Simulation summary

Sr2GaN2I (R-3m); r²SCAN+rVV10; separation ΔE between the top valence band and the next lower band at the hole band edge 0.52 eV; closest approach in energy of the next band to the lowest conduction band in the vicinity of the CBM 2.50 eV; minimum VB1–VB2 splitting over states near the VBM 0.35 eV; absolute CBM offset between spin channels 0.00 eV; magnitude of the exchange splitting of the valence band edge 0.00 eV